DFT results

| formula | space group | system | method | remark | result | measured |
|---|---|---|---|---|---|---|
| orthorhombic HfVO4 | Cmmm | SL with (m, n) = (1, 1) | DFT (PBEsol) | - | formation energy -2.84 eV/atom | - |
| rhombohedral SbAsFeGaO6 | R3 | SL with (m, n) = (1, 1) | MACE-MPA-0 (machine-learned potential) | not the ground state | C11 181.0 GPa; C12 109.5 GPa; C13 25.69 GPa; C33 114.9 GPa; C44 -18.18 GPa; Γ-point frequency of the computational cell's topmost phonon branch 714.1 cm⁻¹ | - |
| LiTaNCl | P-6m2 | - | r²SCAN+rVV10 | doubtful: it includes the strain energy of another functional's geometry | formation energy -1.02 eV/atom | - |
| hexagonal LiCuF2 | P6_3/mmc | - | DFT (PBE) | doubtful | direction-averaged hole mass m_h (harmonic mean) 7.139 m₀ | - |
| hexagonal MoRe3 | P-6m2 | - | DFT (PBEsol) | - | cell volume per atom 14.8 Å3/atom | - |
| orthorhombic ordered Hf0.25Zr0.25Ti0.5Ge | Pmm2 | SL with (m, n) = (2, 2) | DFT (PBE) | - | density of electronic states g(E) within roughly 0.4 eV on either side of the Fermi level 0.540 states/eV per atom | - |
| BiSbTe3 | - | atomically thin sheet | DFT-LDA | - | ionization potential (IP) 5.35 eV | - |
| GeSb2Te4 | - | atomically thin sheet | DFT (PBE) | doubtful | ionization potential (IP) 4.30 eV | - |
| tetragonal ordered Mg0.5Zn0.25Cd0.25Te | P-4m2 | SL with (m, n) = (2, 2) | DFT (PBEsol) | - | theoretical density 4.750 g/cc; mean nearest-neighbor separation 2.738 Å; length of lattice vector a 4.487 Å; c-axis length 25.58 Å; average distance d_avg from Cd to the 4 nearest atoms 2.802 Å; average distance d_avg from Zn to the 4 nearest atoms 2.667 Å | - |
| monoclinic PdCl2 | C2/c | - | GW (G₀W₀@PBE) | - | computed bandgap energy 2.09 eV | - |
| hexagonal YScO3 | P6_3/mmc | - | DFT (PBE) | doubtful | direction-averaged hole mass m_h (harmonic mean) 1.411 m₀ | - |
| CdF2 | - | atomically thin sheet, bilayer, 180° twist, F on top of F | DFT-LDA | - | ionization potential (IP) 9.18 eV | - |
| hexagonal ordered W0.5Mo0.5SeS | P-6m2 | SL with (m, n) = (4, 4) | PBE+D3(BJ) | - | Hill shear modulus 45.40 GPa; E_Hill 109.2 GPa; C11 218.2 GPa; C12 46.08 GPa; C13 12.71 GPa; C33 67.92 GPa | - |
| orthorhombic ordered Ta0.5Nb0.5Ga3 | Cmmm | SL with (m, n) = (1, 1) | DFT (PBE) | - | average distance d_avg from Ta to the 12 nearest atoms 2.843 Å | - |
| zinc-blende AlP | - | - | DFT (PBEsol) | - | Vickers hardness H_V from an empirical formula 6.871 GPa; v_L (polycrystal) 7.934 km/s; S-wave velocity of the polycrystalline material 4.407 km/s; Debye temperature from elastic wave velocities 533.6 K | Vickers hardness 9.4 GPa (zincblende), Debye temperature 687 K (300 K) |
| Bi2Se3 | - | atomically thin sheet, 2L, parallel orientation, Se eclipsing Se | PBE+D4 | - | interlayer binding energy E_b of the two sheets 0.211 J m-2 | - |
| rhombohedral TaHfVC2 | R3m | - | MS2 | doubtful | density of electronic states g(E) within roughly 0.4 eV on either side of the Fermi level 0.370 states/eV per atom | - |
| monoclinic HfSnCl8 | P2 | SL with (m, n) = (1, 1) | r2SCAN meta-GGA | doubtful: it includes the strain energy of another functional's geometry | formation energy -1.60 eV/atom | - |
| tetragonal ordered MgS0.25Se0.25Te0.5 | P4mm | - | DFT (PBE) | - | formation energy -1.02 eV/atom | - |
| trigonal CoNiPtCu3 | P3m1 | SL with (m, n) = (2, 2) | r2SCAN meta-GGA | - | total magnetic moment per atom 0.41 Bohr magnetons per atom | - |
| trigonal VCrMo2N4 | P-3m1 | SL with (m, n) = (2, 2) | DFT (PBEsol) | doubtful | formation energy -1.05 eV/atom | - |
| orthorhombic As2SSeI2 | Pmn2_1 | - | PBE+D3(BJ) | - | effective mass of electrons 0.23 m₀ | - |
| monoclinic PtPdTe2Se2 | P2 | SL with (m, n) = (2, 2) | DFT (PBEsol) | - | theoretical density 9.001 g/cc; mean nearest-neighbor separation 2.577 Å; length of lattice vector a 4.997 Å; lattice constant b 7.786 Å; c-axis length 6.778 Å; conventional unit-cell parameter β 91.15 deg | - |
| trigonal ordered ZnTe0.25S0.25Se0.5 | P3m1 | SL with (m, n) = (3, 3) | r2SCAN meta-GGA | - | direction-averaged hole mass m_h (harmonic mean) 0.325 m₀ | - |
| triclinic ordered ScTa0.5Nb0.5O4 | P-1 | SL with (m, n) = (2, 2) | DFT-LDA | doubtful | direction-averaged hole mass m_h (harmonic mean) 2.400 m₀ | - |
| InTe | - | atomically thin sheet, parallel bilayer, Te-on-In stacking | r²SCAN+rVV10 | - | computed bandgap energy 1.28 eV | - |
| ordered In0.5Ga0.5S | - | atomically thin sheet, 2L, parallel orientation, S eclipsing S | r²SCAN+D3(BJ) | doubtful | ionization potential (IP) 6.01 eV | - |
| NiBr2 | - | atomically thin sheet, 2L, θ = 180°, Br aligned over a deeper Br atom | rSCAN | - | total magnetic moment per atom 0.67 Bohr magnetons per atom | - |
| MoSe2 | - | sheet, two layers, parallel, Se over Se | MACE-MPA-0+D3(BJ) (machine-learned potential) | - | interlayer binding energy E_b of the two sheets 0.313 J m-2 | - |
| hexagonal ordered Mo0.5W0.5SeTe | P-6m2 | SL with (m, n) = (1, 1) | MACE-MPA-0+D3(BJ) (machine-learned potential) | - | Hill shear modulus 33.04 GPa; E_Hill 83.92 GPa; C11 140.8 GPa; C12 32.71 GPa; C13 30.67 GPa; C33 89.58 GPa | - |
| orthorhombic NiPdGe2 | Pmn2_1 | SL with (m, n) = (2, 2) | DFT (PBE) | - | formation energy -0.37 eV/atom | - |
| trigonal ordered ZnTe0.5Se0.5 | P3m1 | - | r2SCAN meta-GGA | - | direction-averaged hole mass m_h (harmonic mean) 0.277 m₀ | - |